Calculations on interstitial-type O defect near the interface of an orthorhombic Hf0.5Zr0.5O2(100) layer on non-crystalline SiO2 (1.6 Å into the orthorhombic Hf0.5Zr0.5O2 from interface 2, bonded to 2 Hf + 1 O + 1 Zr at charge +2, bonded to 1 Hf + 2 Zr at charge -2) with TASK (remark: one site in one model; one charge is only metastable; its depth differs with its charge; the same calculation in HSE06 missed its lab check) yield an ε(+2/+1) − E_VBM (orthorhombic Hf0.5Zr0.5O2) of -0.46 eV.

Calculations on an O vacancy with 2 N in place of 2 O beside it near the interface of orthorhombic Hf0.5Zr0.5O2(100) on amorphous Al2O3 (0.0 Å into the amorphous Al2O3 from interface 1) with TASK (remark: one site in one model; a metastable level in HSE06; involves a charge at which two N have bonded as N2 or its anion; includes a wider rearrangement of the stack; the same calculation in HSE06 missed its lab check) yield an ε(+5/+4) − E_VBM (orthorhombic Hf0.5Zr0.5O2) of 1.42 eV, an ε(+4/+3) − E_VBM (orthorhombic Hf0.5Zr0.5O2) of 2.12 eV, an ε(+3/+2) − E_VBM (orthorhombic Hf0.5Zr0.5O2) of 1.30 eV and an ε(+2/+1) − E_VBM (orthorhombic Hf0.5Zr0.5O2) of 3.23 eV.